* EuMn2As2 in P-3m1: PET-OMat-S (machine-learned potential) (remark: not the ground state) volume per atom 19.0 Å³ per atom
* In3Al3Sb2As4 in P3m1: r²SCAN volume per atom 27.8 Å³ per atom
* Cs3Au3P2 in R-3m, +1.5% uniaxial strain along [11-20]: r²SCAN volume per atom 32.8 Å³ per atom
* Ga4AsSb3 in Pmm2: HSE06 volume per atom 27.4 Å³ per atom